Computed values

HSE06 gives the S_O–In_Hf center in monoclinic HfO2 (charge 0, spin 1/2, on the O site with 3 Hf at a mean 2.08 Å, about C1 symmetry, nucleus: Hf with 7 O at 2.07 to 2.24 Å and 1 S at 2.82 Å, 2.82 Å from the atom with the most spin) (remark: this charge is never the stable one; the isotropic part lacks core polarization) an A_iso(¹⁷⁷Hf) of -12.6 MHz and a ¹⁷⁷Hf anisotropic hyperfine parameter b (A∥ = a + 2b) of 0.38 MHz.